Simulation summary

(V_O + N) complex near the interface of an amorphous Al2O3 layer on ZnO(11-20), at a depth of 0.5 Å in amorphous Al2O3 from interface 1
functional: TASK
remark: one site in one model; a metastable level in HSE06; the glass itself may hold the carrier; the defect moves or rebonds away from this site; includes a wider rearrangement of the stack; the same calculation in HSE06 missed its lab check
E_t − E_v (+5/+4), ZnO: 0.08 eV